| formula | space group | case | method | remark | result |
|---|---|---|---|---|---|
| freestanding HfO2 membrane with (100) faces and 6 cation layers, derived from the polar oIII polymorph (Pca2_1) | - | polar axis along c, each face with 1 × (2 N substituted for 3 O) per 25 Å² surface cell | HSE06 on r²SCAN+rVV10 geometries | not checked against measurements | γ_surf (mean of both faces, relative to the crystal and free NH3 and H2O at 0 K) 5.13 J/m2; relative energy ΔE with the bulk m-phase (P21/c) and isolated NH3 and H2O at 0 K as reference states 1420.2 meV per cation; E(parent bulk) − E(monoclinic P21/c bulk) 72.4 meV per cation; substitution energy relative to the bare film per 3 O replaced with 2 N, with NH3 as reactant and H2O as product (negative if favourable) 5.682 eV; absolute vacuum-level difference between the two surfaces 0.01 eV; ΔIP vs. bare film (bulk VBM reference, mean of both surfaces) -0.19 eV |
| freestanding Hf0.5Zr0.5O2 membrane with (001) faces and 6 cation layers, derived from the monoclinic P21/c polymorph | - | ordered in alternate Hf and Zr planes, both in-plane lattice constants strained by +1.5%, zero adsorbate coverage | r²SCAN+rVV10 | not checked against measurements | γ_surf (mean of both faces, relative to the equally strained crystal) 1.96 J/m2; energy difference ΔE relative to the undeformed monoclinic (P21/c) bulk crystal 579.7 meV per cation; bulk energy difference ΔE (equally strained parent crystal minus unstrained monoclinic P21/c) 21.1 meV per cation; absolute vacuum-level difference between the two surfaces 0.08 eV |
| (001) slab in vacuum with 3 cation layers cleaved from bulk α-PbO2-type TiO2 (space group Pbcn) | - | indexing cell: 4.5 × 5.5 × 4.9 Å, adsorbates: none | one-shot HSE06 on r²SCAN+rVV10 orbitals and geometries | not checked against measurements | γ_surf (mean of both faces) 1.31 J/m2 |
| freestanding ZrO2 membrane with (010) faces and 6 cation layers, derived from the polar oIII polymorph (Pca2_1) | - | polar axis along c, each face with 1 × (2 N substituted for 3 O) per 27 Å² surface cell | r²SCAN+rVV10 | not checked against measurements | γ_surf (mean of both faces, relative to the crystal and free NH3 and H2O at 0 K) 5.10 J/m2; relative energy ΔE with the bulk m-phase (P21/c) and isolated NH3 and H2O at 0 K as reference states 1456.7 meV per cation; E(parent bulk) − E(monoclinic P21/c bulk) 34.8 meV per cation; substitution energy relative to the bare film per 3 O replaced with 2 N, with NH3 as reactant and H2O as product (negative if favourable) 5.029 eV; absolute vacuum-level difference between the two surfaces 0.00 eV; ΔIP vs. bare film (bulk VBM reference, mean of both surfaces) -1.63 eV |
| cubic NiAl intermetallic | Pm-3m | (3 2 -1) face, off-cut from (110), not reconstructed | PBEsol | not checked against measurements | γ_surf 2.09 J/m2 |
| freestanding ZnO thin film with (0001) orientation and 2 cation layers derived from the wurtzite structure (P63mc) | - | 2×2 cell (36 Å²), adsorbed ion pairs at 2 per cell, F⁻ on the positive face, H⁺ on the negative face | r²SCAN on r²SCAN+rVV10 geometries | not checked against measurements | γ_surf (mean of both faces, relative to the crystal and free HF at 0 K) 0.29 J/m2; energy with respect to bulk wurtzite (P63mc) and gas-phase HF at 0 K 164.7 meV per cation |
| free-standing (100) film of 8 cation layers cut from body-centred tetragonal (P42/mnm) AlN | - | indexing cell: 5.3 × 5.3 × 3.1 Å, adsorbates: none | r²SCAN+rVV10 | not checked against measurements | γ_surf (mean of both faces) 1.94 J/m2; relative energy (bulk P63mc wurtzite taken as zero) 318.5 meV per cation; energy of the crystal that it was cut from relative to the bulk wurtzite (P63mc) phase 71.5 meV per cation; absolute vacuum-level difference between the two surfaces 0.00 eV |
| tetragonal Al3Ti intermetallic | I4/mmm | (211) face, outer planes as cut: Al/Al/Al/Ti at depths of 0.0/0.4/0.8/1.3 Å, axes: 3.8 × 3.8 × 8.6 Å | rev-vdW-DF2 | not checked against measurements | γ_surf (at mid-range chemical potentials) 1.71 J/m2; γ_surf (Al-poor limit) 1.80 J/m2; γ_surf (Al-rich limit) 1.61 J/m2 |
| cubic PdAl intermetallic | P213 | (210) face, outer planes as cut: Al/Pd/AlPd/AlPd at depths of 0.0/0.1/0.3/1.8 Å | RPBE//rev-vdW-DF2 | not checked against measurements | γ_surf 1.93 J/m2 |